Computed values

PdFe$_{7}$ in Cmmm, No. 65, -1% uniaxial strain along [100]
functional: CHGNet 0.3.0 (machine-learned potential)
V/N: 12.3 Å³/atom

InS in Fm-3m
functional: r2SCAN+D3(BJ)
computed bandgap: 0.00 eV
expt.: InS (β, orthorhombic, Pnnm): band gap = 2.07 eV (indirect)

CoPdCaSb$_{2}$ in I$\bar{4}$m2, No. 119, on the lattice of CaPdCoAs2
functional: DFT-PBE
magnetization M: 0.00 μB/atom

CuPt-ordered InAs$_{0.5}$Sb$_{0.5}$
functional: PBE+D3(BJ)
V/N: 31.8 Å³/atom

vacancy-ordered double perovskite Cs$_{2}$TeI$_{6}$, +1% uniaxial strain along [111]
functional: TASK
computed direct gap E$_{g}$,dir: 2.177 eV

RuWO$_{4}$ in P$\bar{6}$m2, No. 187
functional: PBE+D3(BJ)
formation enthalpy: -1.11 eV per atom

AuAlO2 in R-3m
functional: PBEsol+U+D3
lowest Γ-point phonon frequency excluding acoustic modes (imaginary reported as negative): 99.60 cm⁻¹

rocksalt BaSe in Fm$\bar{3}$m, No. 225
functional: PBE+D3(BJ)
electron effective mass: 0.40 mₑ

SnHfO$_{4}$ in Cmmm, No. 65, +1.6% biaxial strain in the (010) plane
functional: DFT-PBEsol
V/N: 12.6 Å³/atom

CaPbHf2O6 in P4/mmm, on the lattice of SrPbHf2O6
functional: DFT-PBE
computed bandgap: 2.92 eV

TiSiO$_{4}$ in Cc, No. 9, on the lattice of GeSiO4
functional: DFT-HSE06
computed bandgap: 5.71 eV

Ag
functional: DFT-PBE
compression modulus: 91 GPa
expt.: bulk modulus = 100.7 GPa (300 K)

ordered Ba$_{0.5}$Sr$_{0.5}$TiO$_{3}$ in Amm2, No. 38, at 8 GPa
functional: DFT-PBEsol
V/N: 11.7 Å³/atom

NiPtCo$_{2}$Si$_{4}$ in Pm, No. 6, +1.2% uniaxial strain along [010]
functional: DFT-r2SCAN
longest Ni bond length in the first coordination shell: 2.827 Å
avg. transverse strain ε$_{T}$: -0.387 %

half-Heusler MgLiAs, -0.75% uniaxial strain along [001]
functional: PBE+D2
strain-induced change in total energy: 0.270 meV/atom
applied uniaxial stress (σ > 0 for tension): -0.602 GPa

CoO in P4$_{2}$/mmc, No. 131, on the lattice of PdO
functional: DFT-PBEsol
mean distance to the closest neighbouring atom: 2.021 Å
mean Co-site bond distance (CN = 4): 2.021 Å